Computed values

With PBEsol, we obtain for Si_Sb in BaRh2Sb (No. 166) (1 in every 8 substituted) a ΔE_sub of -0.06 eV.